| Compound | Symmetry | System | Functional | Remark | Result |
|---|---|---|---|---|---|
| monoclinic In2GaAl2As5 | Cm | - | HSE06@PBE | - | theoretical lowest direct bandgap 1.299 eV |
| monoclinic Sn2SSe3 | P21/m | 2D sheet, 2 monolayers | PBE+D3(BJ) | - | hole effective mass mh* harmonically averaged over directions 0.318 m₀ |
| tetragonal WGeSi | I4mm | neutral Ge-on-Si antisite, 27-atom supercell, referenced to the pure elements | PBE | doubtful: it includes the strain energy of another functional's geometry | energy of formation 0.76 eV |
| monoclinic Bi4Sb2STe8 | C2/m | 2D sheet, thickness 1 layer | r2SCAN | - | E_vac − E_VBM 5.32 eV |
| LiPt2Sn | P63/mmc | Ni substituting for Li, 1 in 8 | PBE | - | cell parameter a 4.497 Å; length of lattice vector c 8.190 Å; mean distance between the dopant and its 14 nearest neighbours 3.052 Å; change in average atomic volume -0.716 % |
| Mg3Sn | - | (0001) slab, thickness ~10 Å, In replacing the outermost Mg atoms | LDA | - | workfunction 4.19 eV |
| monoclinic InGa3As2P2 | Pm | - | PBEsol | - | cell parameter a 5.653 Å; b 3.995 Å; length of lattice vector c 16.03 Å |
| tetragonal ScInN2 | I41/amd | (001) surface plane, slab thickness = 6.8 Å | PET-OMAD-S (machine-learned potential) | - | γ_surf 1.11 J m⁻² |